ordered In₀.₂Ga₀.₈P in Imm2, (1 0 0) surface, 5.9 Å thin film by HSE06@PBE -> CBM depth below vacuum 4.62 eV